- α-cristobalite SiO2(101) with 4.9 single silanols per nm², reaction O-Ti(C5H5)(NMe2)2* + NH3 → O-Ti(C5H5)(NH2)(NMe2)* + HNMe2 (co-reactant's ligand exchange; following O-H* + TiCp(NMe2)3 → O-Ti(C5H5)(NMe2)2* + HNMe2; the grafted Ti is bonded to one O of the surface), 1.63 nm² cell: r2SCAN+rVV10 product bond length r(Ti–N) for the newly formed bond 1.97 Å, product bond length r(H–O) for the newly formed bond 1.01 Å